{"formula": "CH2CCHCH* dissociation into C2H2* and CH2C* on Ir(111)", "xc": "r²SCAN+rVV10//rev-vdW-DF2", "remark": "the same calculation in rev-vdW-DF2 missed its lab check", "activation energy from the adsorbed reactant [eV]": 1.13}
{"formula": "reaction Al(N(CH3)2)(Cp)* → Al(N(CH3)2)* + (Cp)* on Al-terminated γ-TiAl(110)", "xc": "rev-vdW-DF2", "remark": "this method missed its lab check", "activation energy from the adsorbed reactant [eV]": 0.84}
{"formula": "CO2(ads) → CO(ads) + O(ads) on IrAl(110) with mixed Al/Ir termination", "xc": "rev-vdW-DF2", "remark": "this method missed its lab check", "activation energy from the adsorbed reactant [eV]": 0.22, "saddle-point energy with respect to the gaseous reactant [eV]": -0.28}
{"formula": "CH3NCH2CHN(CH2)CH3(ads) → CH3NCH2CH(ads) + CH3NCH2(ads) on mixed-terminated (Ni/Si) NiSi(111)", "xc": "r²SCAN+rVV10//rev-vdW-DF2", "remark": "the same calculation in rev-vdW-DF2 missed its lab check", "activation energy from the adsorbed reactant [eV]": 1.07}
{"formula": "reaction Ti(N(CH3)2)(Cp)* → Ti(N(CH3)2)* + (Cp)* on Si-terminated C49-TiSi2(021) (axes a < c < b)", "xc": "rev-vdW-DF2", "remark": "this method missed its lab check", "activation energy from the adsorbed reactant [eV]": 1.49}
{"formula": "reaction Al(hfac)Cl2* → AlCl2* + hfac* on Al-terminated θ-CuAl2(001)", "case": "hfac: hexafluoroacetylacetonate", "xc": "rev-vdW-DF2", "remark": "this method missed its lab check; DFT didn't follow the whole path", "activation energy from the adsorbed reactant [eV]": 0.96, "saddle-point energy with respect to the gaseous reactant [eV]": -1.66}
{"formula": "elementary step CH3C(C)CH2* + * → CH3C(C)CH* + H* on Mo(110)", "xc": "RPBE//rev-vdW-DF2", "activation energy from the adsorbed reactant [eV]": 0.43}
{"formula": "the reaction CCHCHCHC* → CHCHCHC* + C* on Rh(111)", "xc": "optB88-vdW//rev-vdW-DF2", "remark": "the same calculation in rev-vdW-DF2 missed its lab check", "activation energy from the adsorbed reactant [eV]": 1.69}
{"formula": "CH2C(C)C(C)CH* dissociation into CH2CC* and CHCC* on Ru(10-11)", "xc": "r²SCAN+rVV10//rev-vdW-DF2", "remark": "the same calculation in rev-vdW-DF2 missed its lab check", "activation energy from the adsorbed reactant [eV]": 0.87}
{"formula": "formation of cyclo[CH2CHCHCH2CHCHCHCH]* and H* from cyclo[CH2CH2CHCHCH2CHCHCH]* on the Cu(111) facet", "xc": "rev-vdW-DF2", "remark": "this method missed its lab check", "activation energy from the adsorbed reactant [eV]": 0.87}
{"formula": "elementary step CH3* + * → CH2* + H* on W(110)", "xc": "rev-vdW-DF2", "remark": "this method missed its lab check", "activation energy from the adsorbed reactant [eV]": 0.58}
{"formula": "the reaction CH3C(CH)O* → CH3CCH* + O* on Al/Co-terminated CoAl(110)", "xc": "r²SCAN+rVV10//rev-vdW-DF2", "remark": "the same calculation in rev-vdW-DF2 missed its lab check; the slab's lower magnetic state isn't used", "activation energy from the adsorbed reactant [eV]": 0.10}
{"formula": "cleavage of iodine from surface-bound SiBr2I2, with SiBr2I and I both staying adsorbed, on Mo3Si(110) terminated by silicon", "xc": "r²SCAN+rVV10//rev-vdW-DF2", "remark": "the same calculation in rev-vdW-DF2 missed its lab check; the barrier may be too low, as DFT didn't follow the whole path; the saddle is mainly another motion than the bond's breaking", "activation energy from the adsorbed reactant [eV]": 0.26, "saddle-point energy with respect to the gaseous reactant [eV]": -1.98}
{"formula": "splitting of chemisorbed SiH2Br into adsorbed SiH2 and a bromine adatom on Si-terminated MoSi2(112) with the tetragonal structure", "xc": "r²SCAN+rVV10//rev-vdW-DF2", "remark": "the same calculation in rev-vdW-DF2 missed its lab check", "activation energy from the adsorbed reactant [eV]": 0.53}
{"formula": "splitting of chemisorbed BBB into adsorbed B2 and a boron adatom on Si-terminated WSi2(112) with the tetragonal structure", "xc": "optB88-vdW//rev-vdW-DF2", "remark": "the same calculation in rev-vdW-DF2 missed its lab check; the surface itself rearranges; a lower path, on which other bonds change too, may exist; only an estimate, as no saddle converged", "activation energy from the adsorbed reactant [eV]": 1.07}
{"formula": "elementary step SiCl3* + * → SiCl2* + Cl* on Ni(111)", "xc": "r²SCAN+rVV10//rev-vdW-DF2", "remark": "the same calculation in rev-vdW-DF2 missed its lab check", "activation energy from the adsorbed reactant [eV]": 0.01}
{"formula": "the reaction Ti(NH3)I3* → Ti(NH2)I3* + H* on N/Ti-terminated TiN(100)", "xc": "optB88-vdW//rev-vdW-DF2", "remark": "the same calculation in rev-vdW-DF2 missed its lab check", "activation energy from the adsorbed reactant [eV]": 0.51}
{"formula": "reaction Ti(N(CH3)2)3(Cp)* → Ti(N(CH3)2)3* + (Cp)* on Al-terminated Al3Ti(110)", "xc": "RPBE//rev-vdW-DF2", "remark": "the barrier may be too low, as DFT didn't follow the whole path; DFT didn't follow the whole path; the reactant is unbound in this method, so this means little", "activation energy from the adsorbed reactant [eV]": 1.23}
{"formula": "breakup of surface-bound I2 into 2 adsorbed I on CoSi2(111) terminated by Si", "xc": "RPBE//rev-vdW-DF2", "remark": "the path may rise further; only an estimate, as no saddle converged", "activation energy from the adsorbed reactant [eV]": 0.01, "saddle-point energy with respect to the gaseous reactant [eV]": -0.54}
{"formula": "the reaction Mo(CO)* → Mo* + CO* on Mo/N-terminated β-Mo2N(001)", "xc": "r²SCAN+rVV10//rev-vdW-DF2", "remark": "the same calculation in rev-vdW-DF2 missed its lab check; an earlier saddle may be higher", "activation energy from the adsorbed reactant [eV]": 0.58}
{"formula": "cleavage of hydrogen from surface-bound SiH3Br, with SiH2Br and H both staying adsorbed, on TaSi2(10-12) terminated by silicon", "xc": "optB88-vdW//rev-vdW-DF2", "remark": "the same calculation in rev-vdW-DF2 missed its lab check; it probably has a faster way to split", "activation energy from the adsorbed reactant [eV]": 0.61, "saddle-point energy with respect to the gaseous reactant [eV]": 0.19}
{"formula": "Al(N(CH3)2)2(Cp)* → Al(N(CH3)2)2* + (Cp)* on the Al/Sc-terminated Al3Sc(111) surface", "xc": "rev-vdW-DF2", "remark": "this method missed its lab check", "activation energy from the adsorbed reactant [eV]": 0.26, "saddle-point energy with respect to the gaseous reactant [eV]": -1.90}
{"formula": "SiH2I2* → SiHI2* + H* step on the Si-terminated PtSi(011) slab (axes b < a < c)", "xc": "RPBE//rev-vdW-DF2", "remark": "the barrier may be too low, as DFT didn't follow the whole path; the reactant is unbound in this method, so this means little", "activation energy from the adsorbed reactant [eV]": 0.47}
{"formula": "reaction SiN(CH3)2* → N(CH3)2* + Si* on Si-terminated MnP-type RhSi(011) (axes b < a < c)", "xc": "optB88-vdW//rev-vdW-DF2", "remark": "the same calculation in rev-vdW-DF2 missed its lab check", "activation energy from the adsorbed reactant [eV]": 0.14}
{"formula": "the reaction CH2CCH2* → CH2C* + CH2* on Si-terminated IrSi(011) (axes b < a < c)", "xc": "optB88-vdW//rev-vdW-DF2", "remark": "the same calculation in rev-vdW-DF2 missed its lab check", "activation energy from the adsorbed reactant [eV]": 0.97, "saddle-point energy with respect to the gaseous reactant [eV]": -0.73}
{"formula": "SiBr2N(CH3)2* → N(CH3)2* + SiBr2* on the Si-terminated ZrSi2(021) surface (c < a < b)", "xc": "r²SCAN+rVV10//rev-vdW-DF2", "remark": "the same calculation in rev-vdW-DF2 missed its lab check", "activation energy from the adsorbed reactant [eV]": 0.67}
{"formula": "reaction AlH2(Me-amd)* → AlH(Me-amd)* + H* on Al/Ni-terminated NiAl(110)", "case": "Me-amd: N,N'-dimethylacetamidinate", "xc": "optB88-vdW//rev-vdW-DF2", "remark": "the same calculation in rev-vdW-DF2 missed its lab check", "activation energy from the adsorbed reactant [eV]": 0.06, "saddle-point energy with respect to the gaseous reactant [eV]": -1.99}
{"formula": "the reaction SiIOH* → SiOH* + I* on Ru/Si-terminated CsCl-type RuSi(110)", "xc": "optB88-vdW//rev-vdW-DF2", "remark": "the same calculation in rev-vdW-DF2 missed its lab check", "activation energy from the adsorbed reactant [eV]": 0.10}